NiSi2 (Fm-3m) (+6.75% shear strain between [110] and [001]) was studied in HSE06 (remark: without LO-TO splitting), where its highest phonon wavenumber at q = 0 (without LO–TO splitting) equals 359 cm^-1.
As measured, unstrained CdTe (F-43m) has a band gap of 1.44 eV (298 K). zinc-blende CdTe (F-43m) (+1.5% shear strain between [110] and [001]) was studied in AK13, where its calculated energy band gap equals 1.8 eV.
Within HSE06, In3AlSb2Te6 (C2/m) is found to have an atomic volume of 31 Å^3/atom.
MgSF (C2/m) was studied in r²SCAN, where its lowest Γ-point phonon frequency excluding acoustic modes (imaginary reported as negative) equals 111.9 cm^-1.
PdV (Pm3̄m) was studied in LDA (remark: without LO-TO splitting), where its highest phonon wavenumber at q = 0 (without LO–TO splitting) equals 156 cm^-1.
Within vdW-DF2, AuBS₂ (I4̄2d) is found to have a lowest Γ-point phonon frequency excluding acoustic modes (imaginary reported as negative) of -27.25 cm^-1.
Cu₂ZrSeS₂ (Cm) was studied in SG4, where its atomic volume equals 19 Å^3/atom.
Within PBEsol, Mo₂Ru₂CoIrSi₆ (Fmm2) is found to have an atomic volume of 15 Å^3/atom.